We ran scalar-relativistic r2SCAN on an isolated neutral Sr–Pt atom pair (energetically lowest electronic state obtained) and found that its energy of the second-lowest electron configuration found relative to the lowest at r = 0.35 Å is 0.77 eV, its energy of the second-lowest electron configuration found relative to the lowest at r = 0.4 Å is 0.39 eV, its energy of the second-lowest electron configuration found relative to the lowest at r = 0.45 Å is 0.26 eV, its energy of the second-lowest electron configuration found relative to the lowest at r = 0.5 Å is 0.37 eV, its energy of the second-lowest electron configuration found relative to the lowest at r = 0.6 Å is 0.35 eV and its energy of the second-lowest electron configuration found relative to the lowest at r = 0.7 Å is 0.40 eV.
When an isolated neutral As–La atom pair (energetically lowest electronic state obtained) is calculated with scalar-relativistic r2SCAN, the energy of the second-lowest electron configuration found relative to the lowest at r = 1.2 Å is 0.38 eV, the energy of the second-lowest electron configuration found relative to the lowest at r = 1.3 Å is 0.07 eV, the energy of the second-lowest electron configuration found relative to the lowest at r = 1.4 Å is 0.17 eV, the energy of the second-lowest electron configuration found relative to the lowest at r = 1.5 Å is 0.05 eV, the energy of the second-lowest electron configuration found relative to the lowest at r = 1.6 Å is 0.13 eV and the energy of the second-lowest electron configuration found relative to the lowest at r = 1.8 Å is 0.22 eV.
We ran scalar-relativistic r2SCAN on an isolated neutral Cl–Ti atom pair (energetically lowest electronic state obtained) and found that its energy of the second-lowest electron configuration found relative to the lowest at r = 1.6 Å is 0.31 eV, its energy of the second-lowest electron configuration found relative to the lowest at r = 1.8 Å is 0.01 eV and its energy of the second-lowest electron configuration found relative to the lowest at r = 2 Å is 0.01 eV.
When an isolated neutral Ti–Hg atom pair (energetically lowest electronic state obtained) is calculated with scalar-relativistic r2SCAN, the energy of the second-lowest electron configuration found relative to the lowest at r = 1.1 Å is 0.98 eV, the energy of the second-lowest electron configuration found relative to the lowest at r = 1.2 Å is 0.89 eV, the energy of the second-lowest electron configuration found relative to the lowest at r = 1.3 Å is 0.49 eV, the energy of the second-lowest electron configuration found relative to the lowest at r = 1.4 Å is 0.10 eV, the energy of the second-lowest electron configuration found relative to the lowest at r = 1.5 Å is 0.21 eV and the energy of the second-lowest electron configuration found relative to the lowest at r = 1.6 Å is 0.47 eV.
When an isolated pair of neutral S and Mn atoms (lowest electronic state found) is calculated with scalar-relativistic r2SCAN, the energy of the second-lowest electron configuration found relative to the lowest at r = 1.2 Å is 0.37 eV, the energy of the second-lowest electron configuration found relative to the lowest at r = 1.3 Å is 0.34 eV, the energy of the second-lowest electron configuration found relative to the lowest at r = 1.4 Å is 0.46 eV, the energy of the second-lowest electron configuration found relative to the lowest at r = 1.5 Å is 0.68 eV and the energy of the second-lowest electron configuration found relative to the lowest at r = 1.6 Å is 0.93 eV.
We ran scalar-relativistic r2SCAN on an isolated neutral Be–I atom pair (energetically lowest electronic state obtained) and found that its energy of the second-lowest electron configuration found relative to the lowest at r = 0.15 Å is 0.95 eV, its energy of the second-lowest electron configuration found relative to the lowest at r = 0.2 Å is 0.02 eV, its energy of the second-lowest electron configuration found relative to the lowest at r = 0.25 Å is 0.61 eV, its energy of the second-lowest electron configuration found relative to the lowest at r = 0.35 Å is 0.51 eV, its energy of the second-lowest electron configuration found relative to the lowest at r = 0.6 Å is 0.89 eV and its energy of the second-lowest electron configuration found relative to the lowest at r = 0.7 Å is 0.64 eV.
We ran scalar-relativistic r2SCAN on an isolated pair of neutral W atoms (lowest electronic state found) and found that its energy of the second-lowest electron configuration found relative to the lowest at r = 1.6 Å is 0.84 eV and its energy of the second-lowest electron configuration found relative to the lowest at r = 2 Å is 0.54 eV.
We ran scalar-relativistic r2SCAN on an isolated pair of neutral F and Rh atoms (lowest electronic state found) and found that its energy of the second-lowest electron configuration found relative to the lowest at r = 0.25 Å is 0.15 eV, its energy of the second-lowest electron configuration found relative to the lowest at r = 0.4 Å is 0.96 eV, its energy of the second-lowest electron configuration found relative to the lowest at r = 0.45 Å is 0.39 eV, its energy of the second-lowest electron configuration found relative to the lowest at r = 0.8 Å is 0.88 eV, its energy of the second-lowest electron configuration found relative to the lowest at r = 0.9 Å is 0.99 eV and its energy of the second-lowest electron configuration found relative to the lowest at r = 1.1 Å is 0.98 eV.
We ran scalar-relativistic r2SCAN on an isolated neutral S–Pt atom pair (energetically lowest electronic state obtained) and found that its energy of the second-lowest electron configuration found relative to the lowest at r = 0.9 Å is 0.97 eV and its energy of the second-lowest electron configuration found relative to the lowest at r = 1 Å is 0.20 eV.
We ran scalar-relativistic r2SCAN on an isolated neutral Y–W atom pair (energetically lowest electronic state obtained) and found that its energy of the second-lowest electron configuration found relative to the lowest at r = 0.35 Å is 0.28 eV, its energy of the second-lowest electron configuration found relative to the lowest at r = 0.4 Å is 0.18 eV, its energy of the second-lowest electron configuration found relative to the lowest at r = 0.9 Å is 0.84 eV, its energy of the second-lowest electron configuration found relative to the lowest at r = 1.2 Å is 0.54 eV, its energy of the second-lowest electron configuration found relative to the lowest at r = 1.3 Å is 0.33 eV and its energy of the second-lowest electron configuration found relative to the lowest at r = 1.4 Å is 0.94 eV.
We ran scalar-relativistic r2SCAN on an isolated neutral Y–Lu atom pair (energetically lowest electronic state obtained) and found that its energy of the second-lowest electron configuration found relative to the lowest at r = 0.9 Å is 0.14 eV, its energy of the second-lowest electron configuration found relative to the lowest at r = 1 Å is 0.58 eV, its energy of the second-lowest electron configuration found relative to the lowest at r = 1.1 Å is 0.58 eV, its energy of the second-lowest electron configuration found relative to the lowest at r = 1.2 Å is 0.02 eV, its energy of the second-lowest electron configuration found relative to the lowest at r = 1.3 Å is 0.60 eV and its energy of the second-lowest electron configuration found relative to the lowest at r = 1.4 Å is 0.68 eV.
When an isolated neutral Xe–Tl atom pair (energetically lowest electronic state obtained) is calculated with scalar-relativistic r2SCAN, the energy of the second-lowest electron configuration found relative to the lowest at r = 1 Å is 0.28 eV, the energy of the second-lowest electron configuration found relative to the lowest at r = 1.1 Å is 0.75 eV, the energy of the second-lowest electron configuration found relative to the lowest at r = 3 Å is 0.95 eV, the energy of the second-lowest electron configuration found relative to the lowest at r = 3.25 Å is 0.64 eV and the energy of the second-lowest electron configuration found relative to the lowest at r = 3.5 Å is 0.42 eV.
When an isolated neutral K–La atom pair (energetically lowest electronic state obtained) is calculated with scalar-relativistic r2SCAN, the energy of the second-lowest electron configuration found relative to the lowest at r = 1.2 Å is 0.82 eV, the energy of the second-lowest electron configuration found relative to the lowest at r = 1.3 Å is 0.03 eV, the energy of the second-lowest electron configuration found relative to the lowest at r = 1.4 Å is 0.12 eV, the energy of the second-lowest electron configuration found relative to the lowest at r = 1.5 Å is 0.02 eV, the energy of the second-lowest electron configuration found relative to the lowest at r = 1.6 Å is 0.04 eV and the energy of the second-lowest electron configuration found relative to the lowest at r = 1.8 Å is 0.02 eV.
When an isolated neutral Rb–Hf atom pair (energetically lowest electronic state obtained) is calculated with scalar-relativistic r2SCAN, the energy of the second-lowest electron configuration found relative to the lowest at r = 2.6 Å is 0.28 eV, the energy of the second-lowest electron configuration found relative to the lowest at r = 2.8 Å is 0.28 eV and the energy of the second-lowest electron configuration found relative to the lowest at r = 3 Å is 0.30 eV.
When an isolated neutral Be–Sb atom pair (energetically lowest electronic state obtained) is calculated with scalar-relativistic r2SCAN, the energy of the second-lowest electron configuration found relative to the lowest at r = 1.5 Å is 0.29 eV, the energy of the second-lowest electron configuration found relative to the lowest at r = 1.6 Å is 0.68 eV, the energy of the second-lowest electron configuration found relative to the lowest at r = 1.8 Å is 0.81 eV, the energy of the second-lowest electron configuration found relative to the lowest at r = 2 Å is 0.26 eV and the energy of the second-lowest electron configuration found relative to the lowest at r = 2.2 Å is 0.17 eV.
When an isolated neutral Mg–Ba atom pair (energetically lowest electronic state obtained) is calculated with scalar-relativistic r2SCAN, the energy of the second-lowest electron configuration found relative to the lowest at r = 2.4 Å is 0.57 eV, the energy of the second-lowest electron configuration found relative to the lowest at r = 2.6 Å is 0.32 eV, the energy of the second-lowest electron configuration found relative to the lowest at r = 2.8 Å is 0.05 eV, the energy of the second-lowest electron configuration found relative to the lowest at r = 3 Å is 0.19 eV, the energy of the second-lowest electron configuration found relative to the lowest at r = 3.25 Å is 0.17 eV and the energy of the second-lowest electron configuration found relative to the lowest at r = 3.5 Å is 0.02 eV.
We ran scalar-relativistic r2SCAN on an isolated neutral Ru–Xe atom pair (energetically lowest electronic state obtained) and found that its energy of the second-lowest electron configuration found relative to the lowest at r = 2.2 Å is 0.09 eV, its energy of the second-lowest electron configuration found relative to the lowest at r = 2.4 Å is 0.04 eV, its energy of the second-lowest electron configuration found relative to the lowest at r = 2.6 Å is 0.09 eV, its energy of the second-lowest electron configuration found relative to the lowest at r = 2.8 Å is 0.11 eV, its energy of the second-lowest electron configuration found relative to the lowest at r = 3 Å is 0.09 eV and its energy of the second-lowest electron configuration found relative to the lowest at r = 3.25 Å is 0.06 eV.
When an isolated neutral Cl–Zn atom pair (energetically lowest electronic state obtained) is calculated with scalar-relativistic r2SCAN, the energy of the second-lowest electron configuration found relative to the lowest at r = 0.25 Å is 0.88 eV, the energy of the second-lowest electron configuration found relative to the lowest at r = 0.3 Å is 0.94 eV, the energy of the second-lowest electron configuration found relative to the lowest at r = 0.35 Å is 0.38 eV, the energy of the second-lowest electron configuration found relative to the lowest at r = 0.4 Å is 0.73 eV, the energy of the second-lowest electron configuration found relative to the lowest at r = 0.45 Å is 0.35 eV and the energy of the second-lowest electron configuration found relative to the lowest at r = 0.6 Å is 0.30 eV.
When an isolated neutral Cr–Pb atom pair (energetically lowest electronic state obtained) is calculated with scalar-relativistic r2SCAN, the energy of the second-lowest electron configuration found relative to the lowest at r = 1.4 Å is 0.05 eV, the energy of the second-lowest electron configuration found relative to the lowest at r = 1.5 Å is 0.32 eV, the energy of the second-lowest electron configuration found relative to the lowest at r = 1.6 Å is 0.93 eV, the energy of the second-lowest electron configuration found relative to the lowest at r = 1.8 Å is 0.81 eV, the energy of the second-lowest electron configuration found relative to the lowest at r = 2 Å is 0.58 eV and the energy of the second-lowest electron configuration found relative to the lowest at r = 2.2 Å is 0.15 eV.
We ran scalar-relativistic r2SCAN on an isolated pair of neutral Pd and Au atoms (lowest electronic state found) and found that its energy of the second-lowest electron configuration found relative to the lowest at r = 0.45 Å is 0.25 eV, its energy of the second-lowest electron configuration found relative to the lowest at r = 0.5 Å is 0.34 eV, its energy of the second-lowest electron configuration found relative to the lowest at r = 0.8 Å is 0.89 eV, its energy of the second-lowest electron configuration found relative to the lowest at r = 0.9 Å is 0.37 eV, its energy of the second-lowest electron configuration found relative to the lowest at r = 1 Å is 0.12 eV and its energy of the second-lowest electron configuration found relative to the lowest at r = 1.1 Å is 0.81 eV.
When an isolated neutral B–Ni atom pair (energetically lowest electronic state obtained) is calculated with scalar-relativistic r2SCAN, the energy of the second-lowest electron configuration found relative to the lowest at r = 0.35 Å is 0.22 eV, the energy of the second-lowest electron configuration found relative to the lowest at r = 0.4 Å is 0.33 eV, the energy of the second-lowest electron configuration found relative to the lowest at r = 0.45 Å is 0.41 eV, the energy of the second-lowest electron configuration found relative to the lowest at r = 0.5 Å is 0.45 eV, the energy of the second-lowest electron configuration found relative to the lowest at r = 0.6 Å is 0.41 eV and the energy of the second-lowest electron configuration found relative to the lowest at r = 0.7 Å is 0.43 eV.
When an isolated pair of neutral H and Sr atoms (lowest electronic state found) is calculated with scalar-relativistic r2SCAN, the energy of the second-lowest electron configuration found relative to the lowest at r = 0.3 Å is 0.22 eV, the energy of the second-lowest electron configuration found relative to the lowest at r = 0.35 Å is 0.35 eV, the energy of the second-lowest electron configuration found relative to the lowest at r = 0.4 Å is 0.58 eV and the energy of the second-lowest electron configuration found relative to the lowest at r = 0.45 Å is 0.85 eV.
We ran scalar-relativistic r2SCAN on an isolated neutral Ni–Hf atom pair (energetically lowest electronic state obtained) and found that its energy of the second-lowest electron configuration found relative to the lowest at r = 0.3 Å is 0.43 eV, its energy of the second-lowest electron configuration found relative to the lowest at r = 0.35 Å is 0.89 eV, its energy of the second-lowest electron configuration found relative to the lowest at r = 0.4 Å is 0.87 eV, its energy of the second-lowest electron configuration found relative to the lowest at r = 0.45 Å is 0.68 eV, its energy of the second-lowest electron configuration found relative to the lowest at r = 0.5 Å is 1 eV and its energy of the second-lowest electron configuration found relative to the lowest at r = 0.6 Å is 0.11 eV.
We ran scalar-relativistic r2SCAN on an isolated neutral W–Pt atom pair (energetically lowest electronic state obtained) and found that its energy of the second-lowest electron configuration found relative to the lowest at r = 0.45 Å is 0.02 eV, its energy of the second-lowest electron configuration found relative to the lowest at r = 0.5 Å is 0.43 eV, its energy of the second-lowest electron configuration found relative to the lowest at r = 0.6 Å is 0.43 eV, its energy of the second-lowest electron configuration found relative to the lowest at r = 0.7 Å is 0.07 eV, its energy of the second-lowest electron configuration found relative to the lowest at r = 0.8 Å is 0.41 eV and its energy of the second-lowest electron configuration found relative to the lowest at r = 0.9 Å is 0.19 eV.